Computed values

r2SCAN gives Ca9Sr2Ba (space group P4/mmm, No. 123) a resistivity–mean free path product along the worst axis of 34.7 ×10⁻¹⁶ Ω m² and a current spin polarisation P of 9 %. r2SCAN predicts that CuRh4Hf5 (space group P4/mmm, No. 123) has a resistivity–mean free path product along the worst axis of 24.6 ×10⁻¹⁶ Ω m². r2SCAN gives Be8RuMo3 (space group P3m1, No. 156) a resistivity–mean free path product along the worst axis of 16.6 ×10⁻¹⁶ Ω m². r2SCAN predicts that BiNiAs (space group Pmn21, No. 31) has a resistivity–mean free path product along the worst axis of 15.1 ×10⁻¹⁶ Ω m².